DFT results

According to r2SCAN+rVV10, a Zn substitutional on Se (Zn(Se)) (site 2 of 3) in monoclinic ZrSe3 (zirconium triselenide) (space group P21/m) (1 of 24 replaced) (remark: doubtful: a label or description may not fit the structure that was computed) has a substitution energy of 0.36 eV. According to PBEsol, an Ag substitutional on In (Ag(In)) (site 1 of 3) in tetragonal Sn3In5 (space group P4/mmm) (1 of 20 replaced) has a substitution energy of 0.24 eV.